{"formula": "4H-SiC", "sg": "P63mc", "case": "Cl on C's site next to Ti on Si's site, in its lowest form at each charge", "xc": "r2SCAN", "remark": "the spin is unsure; not checked against measurements", "P_min (q = +1, EF at VBM), lowest principal value of the elastic dipole tensor Pij (P > 0 for expansion) [eV]": 10.1, "intermediate principal component of the defect elastic dipole in charge state +1, Fermi energy at the valence-band maximum, positive for a defect that expands the host [eV]": 28.9, "elastic dipole tensor, max. principal value (q = +1, EF at VBM, > 0 for expansion) [eV]": 32.4}